DFT results

orthorhombic VZn2 (space group Cmcm, #63)
functional: DFT (r2SCAN)
magnetic moment per atom: 0.0 μ_B/atom